Calculated properties

tetragonal MnGaAl$_2$ in I4/mmm, no. 139
functional: r2SCAN
B$_0$: 87 GPa

tetragonal Ag$_2$CdSiS$_4$ in I$\bar{4}$2m, no. 121
functional: r2SCANh
atomic volume: 22.3 Å³/atom